K2AgYBr6 in P2_1/c | r2SCAN+rVV10 | mean Bader basin volume (K) 21.5 Å³ | mean Bader basin volume (Ag) 20.1 Å³ | mean Bader basin volume (Y) 14.7 Å³ | mean Bader basin volume (Br) 38.9 Å³
Ta5Co in C2/m | r²SCAN | mean Bader basin volume (Ta) 17.2 Å³ | mean Bader basin volume (Co) 15.4 Å³
Sr2CaMg2 in P4/mbm | r²SCAN | mean Bader basin volume (Sr) 27.1 Å³ | mean Bader basin volume (Ca) 32.0 Å³ | mean Bader basin volume (Mg) 58.1 Å³
Cr3Fe2Si2 in R3m | r²SCAN | mean Bader basin volume (Cr) 10.3 Å³ | mean Bader basin volume (Fe) 11.4 Å³ | mean Bader basin volume (Si) 12.3 Å³
double perovskite Mn2CrSbO6 | r2SCAN+U | mean Bader basin volume (Mn) 9.8 Å³ | mean Bader basin volume (Cr) 7.7 Å³ | mean Bader basin volume (Sb) 8.7 Å³ | mean Bader basin volume (O) 11.7 Å³
Ca5MgPd6 in Immm | r²SCAN | mean Bader basin volume (Ca) 13.3 Å³ | mean Bader basin volume (Mg) 6.4 Å³ | mean Bader basin volume (Pd) 28.9 Å³
BeAl2SiN4 in I-42m | r²SCAN | mean Bader basin volume (Be) 1.7 Å³ | mean Bader basin volume (Al) 3.7 Å³ | mean Bader basin volume (Si) 3.2 Å³ | mean Bader basin volume (N) 15.7 Å³
TiFeRhSn in F-43m | r²SCAN | mean Bader basin volume (Ti) 10.0 Å³ | mean Bader basin volume (Fe) 13.8 Å³ | mean Bader basin volume (Rh) 19.1 Å³ | mean Bader basin volume (Sn) 17.4 Å³